First-principles data

crystal	symmetry	case	functional	on-site force constant of V (softest direction) [eV/Å²]	on-site force constant of V (intermediate direction) [eV/Å²]	on-site force constant of V (stiffest direction) [eV/Å²]
wurtzite ZnO	P63mc	V on Zn's site, charge +1, 2 unpaired electrons	DFT-HSE06	18.1	21.0	21.0